At the r²SCAN+rVV10 level, Ga2MoO6 (space group P42/mnm) shows a G-modulus of 103 GPa and a Young's modulus of elasticity of 268 GPa.
According to r²SCAN, ZrTi2O (space group Cmmm) has a G-modulus of 97 GPa and a Young's modulus of elasticity of 241 GPa.